Simulation summary

DFT (PBEsol) predicts that Ba2TiPbO6 (space group Amm2) (+2.4% biaxial strain in the (100) plane) has an a-axis length of 7.993 Å, a b-axis length of 6.062 Å, a lattice constant c of 6.129 Å, a theoretical density of 6.998 g/cm³, an average nearest-neighbour interatomic distance of 2.120 Å and a shortest Ti nearest-neighbour distance of 1.817 Å.

DFT (PBE) gives K2BiNbS6 (space group P4/m) (at 6 GPa) an a-axis length of 6.434 Å, a lattice constant c of 5.376 Å, a theoretical density of 4.271 g/cm³, an average nearest-neighbour interatomic distance of 2.530 Å and an average distance from the Bi site to its 6 nearest neighbors of 2.718 Å.

DFT (PBEsol) predicts that ordered Rb0.5K0.5MgF3 (space group P4/mmm) has an a-axis length of 4.020 Å, a lattice constant c of 8.040 Å, a theoretical density of 3.670 g/cm³ and an average nearest-neighbour interatomic distance of 2.169 Å.

DFT-LDA predicts that Cs2TlNiF6 (cesium thallium nickel fluoride) (space group Fm-3m) (external pressure of 15 GPa) has an a-axis length of 8.259 Å, a theoretical density of 7.580 g/cm³, an average nearest-neighbour interatomic distance of 2.113 Å, a shortest Ni nearest-neighbour distance of 1.857 Å, a distance from nickel to the furthest atom in its first coordination sphere of 1.857 Å and a relative volume change of -14.65 %.

DFT (PBE) predicts that ZnSiAsSb (space group R3m) (-1% biaxial strain in the (0001) plane) has an a-axis length of 4.130 Å, a lattice constant c of 20.55 Å, a theoretical density of 4.763 g/cm³, an average nearest-neighbour interatomic distance of 2.521 Å, a shortest As nearest-neighbour distance of 2.493 Å and a distance from arsenic to the furthest atom in its first coordination sphere of 2.542 Å.

DFT (PBEsol) predicts that GaBNSb (space group R3m) (external pressure of 12 GPa) has an a-axis length of 3.355 Å, a lattice constant c of 16.89 Å, a theoretical density of 6.547 g/cm³, an average nearest-neighbour interatomic distance of 1.810 Å, a shortest N nearest-neighbour distance of 1.526 Å and a distance from nitrogen to the furthest atom in its first coordination sphere of 1.526 Å.

PBE+U gives SrCo2Ge2O7 (space group Pmn21) an a-axis length of 13.45 Å, a b-axis length of 5.156 Å and a lattice constant c of 5.073 Å.

r2SCAN meta-GGA gives SrFe2HfO6 (space group R3) an a-axis length of 5.380 Å, a lattice constant c of 14.07 Å, a theoretical density of 6.692 g/cm³, an average nearest-neighbour interatomic distance of 2.012 Å, a shortest Sr nearest-neighbour distance of 2.427 Å and a distance from strontium to the furthest atom in its first coordination sphere of 2.653 Å.

DFT (PBE) predicts that CaLaTi2O6 (calcium lanthanum titanium oxide) (space group Fm-3m) (external pressure of 3 GPa) has an a-axis length of 7.808 Å, a theoretical density of 5.172 g/cm³, an average nearest-neighbour interatomic distance of 2.114 Å, a shortest O nearest-neighbour distance of 1.952 Å, a distance from oxygen to the furthest atom in its first coordination sphere of 1.952 Å and a relative volume change of -1.593 %.

DFT (PBEsol) predicts that CoPd intermetallic (space group P-6m2) (+2.4% [11-20] uniaxial strain) has an a-axis length of 2.649 Å, a lattice constant c of 4.165 Å, a theoretical density of 10.67 g/cm³, an average nearest-neighbour interatomic distance of 2.590 Å, a shortest Pd nearest-neighbour distance of 2.590 Å and a distance from palladium to the furthest atom in its first coordination sphere of 2.716 Å.

DFT (PBE) predicts that ordered CuIn0.5Al0.5Se2 (space group P-3m1) (+1.5% [11-20] uniaxial strain) has an a-axis length of 3.951 Å, a lattice constant c of 14.74 Å, a theoretical density of 4.826 g/cm³, an average nearest-neighbour interatomic distance of 2.374 Å, a shortest Al nearest-neighbour distance of 2.616 Å and a distance from aluminum to the furthest atom in its first coordination sphere of 2.651 Å.

PBE+D3(BJ) predicts that HfWSi2O8 (space group C2/m) (remark: doubtful) has an a-axis length of 14.83 Å.